DFT results

DFT (r2SCAN) gives the (11-20) surface of Ru2NiCu5 (space group P3m1) (3.9 Å film) a near-Fermi-level density of states (DOS, window half-width ≈ 0.2 eV) of 0.661 states/eV per atom, a spin polarization around the Fermi energy of -21.41 % and a largest local spin magnetic moment μ_spin of 1.217 Bohr magnetons.

DFT-PBEsol gives triclinic Ba2Sr2Ca3 (space group P-1, #2) a near-Fermi-level density of states (DOS, window half-width ≈ 0.2 eV) of 1.224 states/eV per atom, a polycrystalline shear modulus in the Voigt-Reuss-Hill approximation of 6.74 GPa, a Hill Young's modulus E_H of 17.23 GPa, a Poisson's ratio (Hill) of 0.278, a longitudinal wave velocity of the polycrystalline aggregate of 2.786 km s⁻¹ and an isotropic aggregate V_S of 1.545 km s⁻¹.

hybrid DFT (HSE06) gives orthorhombic TaIr5(1 0 0) surface (space group Cmmm, #65) (7.7 Å film) a near-Fermi-level density of states (DOS, window half-width ≈ 0.2 eV) of 0.735 states/eV per atom.

DFT (r2SCAN) predicts that the (100) surface of Pd3Au2AgSn6 (space group C2/m) (19.8 Å film) has a near-Fermi-level density of states (DOS, window half-width ≈ 0.2 eV) of 0.355 states/eV per atom.